First-principles data

At the ωB97X-D3(BJ) level, gaseous WH2Cl4⁺ (doublet, rearranged, cation of: tetrachlorodihydridotungsten) shows a shortest W–H distance of 2.439 Å and a shortest W–Cl distance of 2.179 Å.